Computed values

Formula  Symmetry  Functional  Result
MgZnSi2Sb2As2  C2  HSE06 hybrid DFT  density 4.379 g/cm³; mean distance to the nearest neighbour 2.480 Å; lattice constant a 8.414 Å; lattice constant b 11.42 Å; lattice constant c 5.923 Å; β of the conventional cell 134.1 °
Nb7RuTa  Imm2  r2SCAN meta-GGA  density 9.888 g/cm³; mean distance to the nearest neighbour 2.796 Å; lattice constant a 3.270 Å; lattice constant b 9.769 Å; lattice constant c 9.801 Å; mean distance from Ta to its 8 nearest neighbours 2.840 Å